Simulation summary

interstitial H near the interface of amorphous SiO2 on amorphous InGaZnO4, 5.3 Å into the amorphous InGaZnO4 from interface 1, bonded to 1 O at charge +1, bonded to 1 Ga at charge -1; r²SCAN (remark: one site in one model; shallow levels aren't counted); lowest-formation-energy charge state across the whole amorphous InGaZnO4 band gap 1 e
Cl-decorated O vacancy near the interface of amorphous Al2O3 on amorphous InGaZnO4, 0.2 angstroms inside the InGaZnO4 (amorphous) from interface 1; r²SCAN (remark: one site in one model; shallow levels aren't counted); lowest-formation-energy charge state across the whole amorphous InGaZnO4 band gap 1 e
near-interfacial V_O in an amorphous HfO2/InGaZnO4 bilayer, both layers amorphous, site with 1 Hf, 1 In and 1 Zn neighbors in amorphous InGaZnO4, 0.7 Å away from interface 1; r²SCAN (remark: one site in one model; shallow levels aren't counted; a nearby site is lower; a lower state of another sort isn't counted; a lower structure may be missing); lowest-formation-energy charge state across the whole amorphous InGaZnO4 band gap 2 e